We ran DFT-r2SCAN on Ta2O5 (Cmmm) (strained +3.6% in shear between [100] and [010]) (remark: without LO-TO splitting) and found that its highest phonon wavenumber at q = 0 (without LO–TO splitting) is 860 cm-1.
When Ba3Sn2O7 (Cmmm) (+1% (001) biaxial strain) is calculated with DFT-r2SCAN (remark: without LO-TO splitting), the highest phonon wavenumber at q = 0 (without LO–TO splitting) is 690 cm-1.
We ran DFT-PBEsol on Ti4GaC2S (P-6m2) (remark: without LO-TO splitting) and found that its highest phonon wavenumber at q = 0 (without LO–TO splitting) is 647 cm-1.
When In2AlP2As (Cm) (at 2 GPa) is calculated with DFT-PBEsol (remark: without LO-TO splitting), the highest phonon wavenumber at q = 0 (without LO–TO splitting) is 418 cm-1.
We ran DFT-PBEsol on FrPtF6 (R-3m) (+1% (0001) biaxial strain) (remark: without LO-TO splitting) and found that its highest phonon wavenumber at q = 0 (without LO–TO splitting) is 624 cm-1.
We ran DFT-PBEsol on ordered Sr0.8Ba0.2S (I4/mmm) (remark: without LO-TO splitting) and found that its highest phonon wavenumber at q = 0 (without LO–TO splitting) is 262 cm-1.
When titanite-type CaGe2O5 (C2/c) is calculated with DFT-r2SCAN (remark: without LO-TO splitting), the highest phonon wavenumber at q = 0 (without LO–TO splitting) is 876 cm-1.
When BaMgZn2Al2 (P-3m1) is calculated with DFT-PBEsol (remark: without LO-TO splitting), the highest phonon wavenumber at q = 0 (without LO–TO splitting) is 276 cm-1.
We ran DFT-r2SCAN on SrMg2Sn2 (I4/mmm) (+2.4% strain along [110], no Poisson relaxation) (remark: without LO-TO splitting) and found that its highest phonon wavenumber at q = 0 (without LO–TO splitting) is 243 cm-1.
We ran DFT-PBEsol on VSe (P-6m2) (remark: without LO-TO splitting) and found that its highest phonon wavenumber at q = 0 (without LO–TO splitting) is 312 cm-1.
When ordered ZnGeP1.5Sb0.5 (C2) is calculated with PET-OMat-S+D3(BJ) (machine-learned potential) (remark: without LO-TO splitting), the highest phonon wavenumber at q = 0 (without LO–TO splitting) is 374 cm-1.
We ran DFT-r2SCAN on In2BNP2 (Cm) (remark: without LO-TO splitting) and found that its highest phonon wavenumber at q = 0 (without LO–TO splitting) is 923 cm-1.
When PdSnTe (F-43m) is calculated with DFT-PBEsol (remark: without LO-TO splitting), the highest phonon wavenumber at q = 0 (without LO–TO splitting) is 116 cm-1.
We ran MACE-MPA-0 (machine-learned potential) on Ti3Ru3C2N4 (P3m1) (remark: without LO-TO splitting) and found that its highest phonon wavenumber at q = 0 (without LO–TO splitting) is 537 cm-1.
When Ti3RhZn2 (P4mm) is calculated with DFT-r2SCAN (remark: without LO-TO splitting), the highest phonon wavenumber at q = 0 (without LO–TO splitting) is 302 cm-1.
We ran MACE-MPA-0 (machine-learned potential) on W2Co (I4/mcm) (remark: without LO-TO splitting) and found that its highest phonon wavenumber at q = 0 (without LO–TO splitting) is 240 cm-1.
We ran PET-OMAD-S (machine-learned potential) on C15 TaV2 (Fd-3m) (remark: without LO-TO splitting) and found that its highest phonon wavenumber at q = 0 (without LO–TO splitting) is 388 cm-1.
We ran DFT-r2SCAN on Ba2C2Te (C2/m) (remark: without LO-TO splitting) and found that its highest phonon wavenumber at q = 0 (without LO–TO splitting) is 1889 cm-1.
We ran DFT-HSE06 on PtPd2Al (P4/mmm) (cell parameters taken from PtPd2In) (remark: without LO-TO splitting) and found that its highest phonon wavenumber at q = 0 (without LO–TO splitting) is 178 cm-1.
When ScSeF (C2/m) is calculated with HSE06+D3 (remark: without LO-TO splitting), the highest phonon wavenumber at q = 0 (without LO–TO splitting) is 384 cm-1.
When CaGe (Cmcm) (+3% biaxial strain in the (001) plane) is calculated with DFT (LDA) (remark: without LO-TO splitting), the highest phonon wavenumber at q = 0 (without LO–TO splitting) is 214 cm-1.
We ran DFT-r2SCAN on Cu2HfAs2 (P-3m1) (remark: without LO-TO splitting) and found that its highest phonon wavenumber at q = 0 (without LO–TO splitting) is 226 cm-1.
When ordered Hf0.5Zr0.5TaSi (I4mm) is calculated with DFT-r2SCAN (remark: without LO-TO splitting), the highest phonon wavenumber at q = 0 (without LO–TO splitting) is 363 cm-1.
We ran rVV10 on ordered GaTe0.5S0.5 (P63mc) (under 2 GPa pressure) (remark: without LO-TO splitting) and found that its highest phonon wavenumber at q = 0 (without LO–TO splitting) is 299 cm-1.